Simulation summary

| Formula | Space group | System | Functional | Remark | Result |
|---|---|---|---|---|---|
| La₃Cr₂N₆ | I4/mmm | - | DFT (PBEsol) | - | maximum atomic magnetic moment μ_max 0.56 μ_B; saturation magnetization 0.00 T; absolute value of the spin polarization at E_F 0.00 %; energetic preference for ferromagnetism over the lowest-lying alternative ordering -20 meV per magnetic atom |
| La₂FeTiSiN₃ | P2₁/m | double counting: fixed, bands: pbesol, kelvin: 600 | PBEsol+DMFT at 600 K with a fixed double counting | - | spectral weight on magnetic ions normalised to the total at the poorer edge of the DMFT energy gap, assigned 0 if there is no gap or a broad band sets it 0.00 % |
| PdV₄O₉ | P4/n | - | r2SCAN+U | - | crystallographic density D_x 4.59 g/cm^3; energy above the convex hull of competing phases 163 meV atom⁻¹ |
| GeSbSe₄ | C2/m | - | r2SCAN+rVV10 | - | formation energy from the elements -0.23 eV atom⁻¹ |
| CsLiMnS₂ | I4̄m2 | (001)-oriented surface, alternate slab termination | r2SCAN meta-GGA | may be polar | surface energy σ 0.93 J/m2 |
| PbSnI₃ | P3̄m1 | - | HSE06 with spin-orbit coupling | - | computed VBM–CBM gap 0.20 eV |
| Ca₂ZrO₃ | R3̄ | - | r2SCAN meta-GGA | - | formation energy from the elements -3.02 eV atom⁻¹ |
| La₂Rh₃C₂ | Cmmm | - | r2SCAN meta-GGA | - | crystallographic density D_x 7.92 g/cm^3; energy above the convex hull of competing phases 169 meV atom⁻¹; cohesive energy (E_coh) 6.03 eV atom⁻¹; density of states at the Fermi level 0.35 per eV per atom |
| Mg₂Fe₆Ni₆As₇ | P6̄ | double counting: fixed, bands: r2scan, kelvin: 600 | r2SCAN+DMFT at 600 K with a fixed double counting | - | spectral weight on magnetic ions normalised to the total at the poorer edge of the DMFT energy gap, assigned 0 if there is no gap or a broad band sets it 0.00 % |
| Ba3SnTe | Pnma | - | r2SCAN meta-GGA | - | computed VBM–CBM gap 0.23 eV |
| Ru₂VO₆ | P4₂/mnm | - | r2SCAN+U | - | average volume per atom 10.3 Å3/atom |
| TaMoFe₄ | P6₃mc | - | r2SCAN meta-GGA | - | formation energy from the elements 0.01 eV atom⁻¹ |